DFT results

r2SCAN run on NiSb on Si(001) finished: interfacial energy per unit area (γ_int) = 0.73 J m-2